crystal & symmetry & case & theory & computed band gap E$_g$ [eV] \\
\hline
NbMo & #12 & - & hybrid DFT (HSE06) & 0.00 \\
NaBTiO$_4$ & #82 & - & hybrid DFT (HSE06) & 5.96 \\
MgZn2WN4 & I-42m & - & GW (G₀W₀@r2SCAN) & 3.65 \\
CdHg$_3$Se$_4$ & #121 & - & WC & 0.00 \\
Sc2O2Se & P-3m1 & -3% uniaxial strain along [0001] & DFT (r2SCAN) & 1.74 \\
MgPt$_3$Se$_8$ & #166 & - & HSE06+D3(BJ) & 0.00 \\
CaSnC4N4S4 & C2 & - & rev-vdW-DF2 & 2.72 \\
Sc$_3$Pd$_2$Zn & #123 & - & vdW-DF3-opt1 & 0.00 \\
In$_4$Al$_2$As$_3$P$_3$ & #156 & - & hybrid DFT (HSE06) & 1.41 \\
Sr$_2$MgTeO$_6$ & #12 & - & hybrid DFT (HSE06) & 4.51 \\
YScAu$_2$Ge$_2$ & #156 & +1.6% (0001) biaxial strain, out-of-plane dimension fixed & MS-B86bl & 0.00 \\
Be2Zn2Te3S & Pm & - & DFT (r2SCAN) & 1.46 \\
Mg$_3$CdHg$_2$Te$_6$ & #12 & - & DFT (PBEsol) & 0.59 \\
ScGa$_2$AlN$_4$ & #38 & uniaxial [100] strain of -0.75% & DFT (r2SCAN) & 2.82 \\
Sn$_2$CSi$_5$ & #111 & - & DFT (PBEsol) & 0.00 \\
Ti3RuRh2 & P4/mmm & - & DFT (r2SCAN) & 0.00 \\